Computed values

Calculations on Pb6SeS3Te2 (C2) with PBEsol yield an enthalpy of formation of -0.46 eV per atom.

With r²SCAN+rVV10, we obtain for HfZrCo2Ni2Zn2 (P-4m2) a cell volume per atom of 13.4 Å³/atom.

With PET-OMAD-S (machine-learned potential), we obtain for an Y2AuSi2(100) slab (P4/mbm) (13.6 Å thick film) a γ_surf of 1.35 J m⁻².

Calculations on Ti3V2Al (Cmmm) with HSEsol yield a theoretical Eg of 0.00 eV.